First-principles data

1. bare β-Ga2O3(010), surface Ga atom (bonded to 4 O; 1.5 Å below the surface's top heavy atom; one of 4 alike): HSE06 ΔSCF on r2SCAN+rVV10 geometries (remark: its lab check passed, but had no case like this; the surface is metastable, as it has a lower form; its calibration, in a metal, may not carry over) core-level Ga 2p3/2 binding energy (from the vacuum level, calibrated to one measured line) 1122.99 eV
2. pristine surface of amorphous InGaZnO$_{4}$, surface Ga atom (bonded to 3 O, and to C of the adsorbate; 1.2 Å below the adsorbate-free surface's top heavy atom) beside reacted CF2 (split into CF (on Ga and O) and F (on Ga and Zn)), coverage 0.86 per nm²: HSE06 ΔSCF on r2SCAN+rVV10 geometries (remark: its lab check passed, but had no case like this; one small patch, and a learned potential made the glass; its calibration, in a metal, may not carry over; other products may be lower) core-level Ga 2p3/2 binding energy (from the vacuum level of the adsorbate-free surface, calibrated to one measured line) 1124.22 eV
3. clean GaN(10$\bar{1}$0), surface Ga atom (bonded to 3 N, and to Cl of the adsorbate; 0.1 Å below the adsorbate-free surface's top heavy atom; one of 3 alike) beside the adsorbed product of the step HfCl4 → HfCl3* + Cl*, coverage 1.01 per nm²: r2SCAN ΔSCF on r2SCAN+rVV10 geometries (remark: its lab check passed, but had no case like this; its calibration, in a metal, may not carry over; the product may have lower forms) core-level Ga 2p3/2 binding energy (from the vacuum level of the adsorbate-free surface, calibrated to one measured line) 1121.95 eV
4. α-cristobalite SiO2(101) with 4.9 single silanols per nm², Ga atom (bonded to 3 N, and to O of the surface) of intact adsorbed Ga(NMe2)3, coverage 0.61 per nm²: PBEsol ΔSCF on r2SCAN+rVV10 geometries (remark: its lab check passed, but had no case like this; its calibration, in a metal, may not carry over; at best metastable, as a reacted form is lower) core-level Ga 2p3/2 binding energy (from the vacuum level of the adsorbate-free surface, calibrated to one measured line) 1123.03 eV